Computed values

trigonal Pt4S3Se3Te2 (P3m1), same cell size and shape as Hf4S3Se3Te2 by rVV10 => calculated energy gap 0.00 eV
tetragonal Zn6MoZr (P4/mmm) by HSE => calculated energy gap 0.00 eV